When rhombohedral Hf₃Rh₄ (R3̄, #148) is calculated with DFT (r2SCAN), the solar absorptivity of a planar surface is 45 %, the plasmonic FOM (−Re ε/Im ε) at 633 nm is 0.00, the reflectance at 633 nm is 52 %, the daylight transmittance at a film thickness of 10 nm is 27 %, the 633 nm reflectivity contrast between light polarizations is 1 points and the plasma frequency anisotropy ωp,mid/ωp,max along the principal axes is 0.94.

We ran DFT (r2SCAN) on hexagonal BaMg₃Cd₂ (P6/mmm, #191) and found that its solar absorptivity of a planar surface is 30 %, its plasmonic FOM (−Re ε/Im ε) at 250 nm is 1.30, its reflectance at 250 nm is 59 %, its daylight transmittance at a film thickness of 10 nm is 27 %, its 250 nm reflectivity contrast between light polarizations is 4 points and its plasma frequency anisotropy ωp,mid/ωp,max along the principal axes is 0.88.

We ran r2SCAN+rVV10 on V3PN (Cmcm) and found that its solar absorptivity of a planar surface is 36 %, its plasmonic FOM (−Re ε/Im ε) at 1550 nm is 0.06, its reflectance at 1550 nm is 74 % and its 1550 nm reflectivity contrast between light polarizations is 6 points.

We ran DFT (r2SCAN) on cubic CaPt (Pm3̄m, #221) and found that its solar absorptivity of a planar surface is 31 %, its plasmonic FOM (−Re ε/Im ε) at 633 nm is 1.27, its reflectance at 633 nm is 76 % and its daylight transmittance at a film thickness of 10 nm is 35 %.